hydroxylated α-cristobalite SiO₂(101) (single silanols, 4.9 OH/nm²), C atom (in C6H20HfLaN3O2; bonded to 3 H and N; one of 5 alike) of the adsorbed product of the step La-O-H* + Hf(NMe2)4 → La-O-Hf(NMe2)3* + HNMe2 (earlier: LaCp3 binds at O-H and loses Cp as CpH, then H2O replaces the grafted group's Cp with OH, releasing CpH (twice)), areal coverage of 0.61 per square nanometer; HSE06 ΔSCF on r2SCAN+rVV10 geometries (remark: its lab check passed, but had no case like this; the product may have lower forms); C 1s BE (vs. E_vac of the adsorbate-free surface, one-point calibration to experiment): 291.15 eV